Computed values

Q: What does r2SCAN meta-GGA give for a neutral vacant O site (Va_{O}) in GeTe2O6 (P21/c, no. 14) (site 4e at 0.27 0.71 0.59, O-rich)?
A: The ΔE_f is 3.2 eV.

Q: What does r2SCAN meta-GGA give for a neutral vacant vanadium site (Va_{V}) in L12 Ir3V (V-rich)?
A: The ΔE_f is 3.5 eV.